Simulation summary

compound & symmetry & system & method & remark & result \\
\hline
body-centered cubic molybdenum & - & - & GGA-PBEsol & - & density of electronic states g(E) within roughly 0.4 eV on either side of the Fermi level 0.648 states/eV per atom \\
SrFI & P4/nmm & atomically thin sheet, thickness of 2 layers & PBE+D3 & doubtful & hole effective mass (harmonic mean over directions) 0.688 m_e \\